| Formula | Space group | Theory | Remark | Pt2GeSi–Pd2GeSi mixing energy (Pm endmembers as reference) [meV per atom] |
|---|---|---|---|---|
| Pd7PtGe4Si4 | Pm | DFT-PBE | doubtful: it includes the strain energy of another functional's geometry | -2.634 |